r²SCAN-D4//ωB97X-D3(BJ) predicts that the gas-phase dissociative electron attachment e⁻ + Ti(CH2Ph)Cl3 → TiCl3 + CH2Ph⁻ (remark: not checked against measurements) has an E$_{th}$ (thermochemical, 0 K) of 1.13 eV.

r²SCAN-D4//ωB97X-D3(BJ) gives the gas-phase dissociative electron attachment e⁻ + CoCp(CO)(SMe2) → CoCp(CO)⁻ + Me2S (remark: not checked against measurements; the double hybrid and the other functionals disagree; a ground state's spin is unsure) an E$_{th}$ (thermochemical, 0 K) of 0.06 eV.

CCSD(T)//ωB97X-D3(BJ) gives the gas-phase dissociative ionization e⁻ + BMe(NMe2)2 → B(NMe2)2 + CH3⁺ + 2 e⁻ (remark: not checked against measurements) an E$_{th}$ (thermochemical, 0 K) of 14.07 eV.

CCSD(T)//ωB97X-D3(BJ) predicts that the gas-phase dissociative electron attachment e⁻ + YCl3(NCMe) → YCl3⁻ + MeCN (NCMe: acetonitrile) (remark: not checked against measurements) has an E$_{th}$ (thermochemical, 0 K) of -0.18 eV.

PBE0-D3(BJ)//ωB97X-D3(BJ) predicts that the gas-phase dissociative ionization e⁻ + RhCp(vtms)(CO) → Rh(vtms)(CO)⁺ (rearranged) + Cp + 2 e⁻ (vtms: vinyltrimethylsilane) (remark: not checked against measurements) has an E$_{th}$ (thermochemical, 0 K) of 9.87 eV.

PBE0-D3(BJ)//ωB97X-D3(BJ) gives the gas-phase dissociative electron attachment e⁻ + In(OH)(Me-amd)2 → In(OH)(Me-amd)⁻ + Me-amd (Me-amd: N,N'-dimethylacetamidinato) (remark: not checked against measurements) an E$_{th}$ (thermochemical, 0 K) of 1.46 eV.

B2GP-PLYP-D3(BJ)//ωB97X-D3(BJ) gives the gas-phase ion-pair formation e⁻ + RhCp(CO)(thf) → RhCp(thf)⁻ (as loosely held pieces) + CO⁺ + e⁻ (thf: tetrahydrofuran) (remark: not checked against measurements; a ground state's spin is unsure) an E$_{th}$ (thermochemical, 0 K) of 16.53 eV.

r²SCAN-D4//ωB97X-D3(BJ) gives the gas-phase dissociative ionization e⁻ + Se(NEt2)(OH) → Se(NEt2) + OH⁺ + 2 e⁻ (remark: not checked against measurements) an E$_{th}$ (thermochemical, 0 K) of 15.43 eV.